Calculated properties

We ran r2SCAN meta-GGA on the point defect Si<sub>Ge</sub> in CoNi<sub>5</sub>Ge<sub>2</sub> (Pbam) (1 out of 8) and found that its electronic DOS in a window of about ±0.4 eV centered on the Fermi energy is 0.539 states/eV per atom, its spin polarization P close to the Fermi level is -29.44 %, its total spin moment per cell is 6.802 μ_B and its largest atomic spin magnetic moment is 1.191 μ_B.